Co3Ge2S2 (space group R-3m)
functional: WC
calculated band gap: 0.00 eV

wurtzite CdS (space group P63mc), (11-20) face, 10.3 Å thin film
functional: HSE06@PBE
calculated band gap: 2.67 eV
experimental value: bulk CdS (P63mc): band gap = 2.5 eV (298 K)

AlGa3 (space group Pm-3m)
functional: PBEsol
calculated band gap: 0.00 eV

brucite-type H2NiO2, 2D sheet, 3-layer
functional: HSE06
calculated band gap: 3.17 eV
experimental value: H2NiO2 (P-3m1): optical gap = 3.7 eV (approximate, p-type, discharged electrode material, optical absorption)

PbGePBr (space group Pmn21)
functional: rev-vdW-DF2
calculated band gap: 0.48 eV

YSc2AlN4 (space group Cm), (010) face, 7.9 Å thin film
functional: HSE06
calculated band gap: 1.32 eV

InTeI (space group P21/c), 2D sheet, 2-layer
functional: r²SCAN+D3(BJ)
calculated band gap: 2.20 eV

NiCuAl (space group I4mm), (110) surface, 10.3 Å film
functional: r2SCAN
calculated band gap: 0.00 eV